DFT results

At the PBE level, Sr2SnNbO6 (P4/mmm) shows an electronic density of states near the Fermi level (within about 0.2 eV) of 0.314 states/eV per atom.
At the PBE+SOC level, CuIn2 (No. 164) (at 4 gigapascals) shows an electronic density of states near the Fermi level (within about 0.2 eV) of 0.309 states/eV per atom and a mean magnitude of the group velocity on the Fermi surface of 11.29 10⁵ m/s.